Ba3AgSb2O9 in P-3m1, neutral H interstitial, 45-atom cell
functional: hybrid DFT (HSE06)
remark: doubtful: a missing or small moment may come from starting with too little spin, or none
density of states N(E) averaged over approximately EF ± 0.4 eV: 0.143 states/eV per atom

Hf3TiSe6Te2 in P2/m, Sb substituting for Se (next to 3 Hf), 1 in 24
functional: r²SCAN+D3(BJ)
density of states N(E) averaged over approximately EF ± 0.4 eV: 0.297 states/eV per atom

Sc4GeS2 in P21/m, neutral Sc vacancy (next to 2 Ge, 3 S and 1 Sc), 28-atom cell
functional: r²SCAN+rVV10+SOC
density of states N(E) averaged over approximately EF ± 0.4 eV: 0.584 states/eV per atom

RuIr₃O₈ in R3̄, neutral Ru antisite on the Ir site, 24-atom cell
functional: r²SCAN-L
density of states N(E) averaged over approximately EF ± 0.4 eV: 0.603 states/eV per atom

TiAl3 in I4/mmm, Zr substituting for Ti (site 1 of 2), 25% Zr
functional: DFT (PBEsol)
density of states N(E) averaged over approximately EF ± 0.4 eV: 0.374 states/eV per atom

LaAg2Si2 in I4/mmm, Ga substituting for Si, 1 in 10
functional: hybrid DFT (HSE06)
density of states N(E) averaged over approximately EF ± 0.4 eV: 0.236 states/eV per atom

Ti2V3C4 in C2/m, Mn substituting for V (6-fold site), 1 in 9
functional: hybrid DFT (HSE06)
density of states N(E) averaged over approximately EF ± 0.4 eV: 0.302 states/eV per atom
spin polarisation near the Fermi level: 1.76 %
total magnetic moment per cell: 2.263 Bohr magnetons
largest local spin magnetic moment μ_spin: 3.029 Bohr magnetons

Sr2Pd4CuGe3 in P-4m2, neutral Ge-on-Pd antisite (site 3 of 3), 30-atom cell
functional: HSEsol
density of states N(E) averaged over approximately EF ± 0.4 eV: 0.395 states/eV per atom